Computed values

Zr2Cu5Al (Pbam) was studied in DFT-r2SCAN, where its absorptive part of the interband relative permittivity at 3 eV equals 13 and its absorptive part of the interband relative permittivity at 5 eV equals 7.8. Within DFT-r2SCAN, CrNi2Ir (P4/mmm) is found to have a magnitude of the Cr spin magnetic moment with spin-orbit coupling of 2.44 μB, a magnitude of the Ni spin magnetic moment with spin-orbit coupling of 0.34 μB, a magnitude of the Ir spin magnetic moment with spin-orbit coupling of 0.33 μB and a total m_s (with SOC) of 1.57 μB per formula unit. Ca3Au3Ga2 (Cmcm) was studied in DFT-r2SCAN, where its ΔE_f equals -0.76 eV/atom. Within DFT-r2SCAN, Ti4Nb2Ge3N3 (C2/c) is found to have a worst-axis ρ_0λ of 27.6 ×10⁻¹⁶ Ω m². Within DFT-r2SCAN, CsRb(O2)2 (C2/m) is found to have a volume of 21.5 Å3/atom. Within r²SCAN+U+rVV10, RbCaCoBr5 (C2/c) is found to have a density of states effective mass for electrons of 23 mₑ, an effective density of states in the conduction band at 300 K of 2.8e+21 cm⁻³, a spacing of the two lowest conduction bands in the spin channel of the CBM of 0.00 eV, an effective hole mass of 8.9 mₑ, a hole DOS mass m_dh of 11 mₑ and a N_V (300 K) of 9.6e+20 cm⁻³. Within DFT-r2SCAN, PtAuZn6 (C2/m) is found to have an average atomic basin volume of platinum from Bader analysis of 20.5 Å^3, an average atomic basin volume of gold from Bader analysis of 20.1 Å^3 and an average atomic basin volume of zinc from Bader analysis of 12.9 Å^3. TiCuZnSn (Pmmm) was studied in DFT-r2SCAN, where its computed E_gap equals 0.00 eV. K2UHfN4 (P2/m) was studied in DFT-r2SCAN, where its average atomic basin volume of potassium from Bader analysis equals 18.5 Å^3, its average atomic basin volume of uranium from Bader analysis equals 15.4 Å^3, its average atomic basin volume of hafnium from Bader analysis equals 11.4 Å^3 and its average atomic basin volume of nitrogen from Bader analysis equals 15.7 Å^3. NbRuIrPt (Pmmm) was studied in DFT-r2SCAN, where its worst-axis ρ_0λ equals 13.6 ×10⁻¹⁶ Ω m². Within DFT-r2SCAN, Ba3Sc2MoO9 (P-3m1) is found to have an EFG tensor eigenvalue V_zz for Sc of 0.28 ×10²¹ V/m², a scandium electric field gradient (EFG) asymmetry parameter of 0.00, a Sc NQCC (absolute value) of 1.50 MHz, a maximum scandium nuclear quadrupole resonance (NQR) frequency of 0.321 MHz, an EFG tensor eigenvalue V_zz for Mo of 1.04 ×10²¹ V/m² and a molybdenum electric field gradient (EFG) asymmetry parameter of 0.00. Within DFT-r2SCAN, FePt2Cu (R-3m) is found to have a partial DOS of Fe 3d states at E_F per eV and Fe atom of 0.70, a partial DOS of Pt 5d states at E_F per eV and Pt atom of 0.49 and a partial DOS of Cu 3d states at E_F per eV and Cu atom of 0.10. Pt5Cu (C2/m) was studied in DFT-r2SCAN, where its ΔE_f equals -0.08 eV/atom. Within DFT-r2SCAN, SrRhZnGa (R3m) is found to have an EFG tensor eigenvalue V_zz for Zn of 9.32 ×10²¹ V/m², a zinc electric field gradient (EFG) asymmetry parameter of 0.00, a Zn NQCC (absolute value) of 27.5 MHz, a maximum zinc nuclear quadrupole resonance (NQR) frequency of 8.25 MHz, an EFG tensor eigenvalue V_zz for Ga of 13.5 ×10²¹ V/m² and a gallium electric field gradient (EFG) asymmetry parameter of 0.00. Within DFT-r2SCAN, ZrZnGa (Pnma) is found to have an unscreened Drude plasma frequency ħω_p of 3.52 eV, a minimum principal-axis bare plasma energy ħω_p,min of 2.65 eV, a first (lowest) plasmon energy of 15.81 eV, a percentage of solar radiation absorbed by an opaque slab of 49 %, a luminous transmittance of a 10 nm thick film of 25 % and a bandwidth of hyperbolic dispersion of 0.00 eV. SbP2O6F2 (P-3) was studied in DFT-HSE06, where its size of the largest magnetic moment inside any antimony atomic sphere equals 0.20 μB.